| compound | symmetry | functional | result |
|---|---|---|---|
| LaPt<sub>2</sub>CuZn | I-4m2, No. 119 | r²SCAN | N(E<sub>F</sub>) with SOC 0.43 per eV per atom; spin-orbit-corrected cohesive energy E<sub>coh</sub> 4.65 eV per atom |
| Mn<sub>3</sub>Co | Cmcm, No. 63 | r²SCAN | cell volume per atom 12.9 Å³ per atom |
| MnNi<sub>2</sub>Cu | P4/mmm, No. 123 | r²SCAN | average Bader volume of Mn 10.6 Å^3; average Bader volume of Ni 12.2 Å^3; average Bader volume of Cu 11.2 Å^3 |
| Ag<sub>3</sub>(AsF<sub>6</sub>)I<sub>2</sub> | C2/m, No. 12 | r2SCAN+rVV10 | conduction-band effective mass 0.40 mₑ |
| Ba<sub>2</sub>CaSnS<sub>4</sub> | P2/m, No. 10 | r2SCAN+rVV10 | ⟨q<sub>Bader</sub>⟩(Ba) 1.44 e; ⟨q<sub>Bader</sub>⟩(Ca) 1.54 e; ⟨q<sub>Bader</sub>⟩(Sn) 1.05 e; ⟨q<sub>Bader</sub>⟩(S) -1.36 e |
| SrAcOsO<sub>6</sub> | P-31c, No. 163 | r²SCAN | formation energy per atom -2.27 eV per atom |
| FrSeF<sub>6</sub> | R-3m, No. 166 | r²SCAN | calculated energy gap 0.77 eV |
| Au<sub>3</sub>SnBi<sub>3</sub> | R-3, No. 148 | r2SCAN+rVV10 | Fermi-level density of states 0.41 per eV per atom |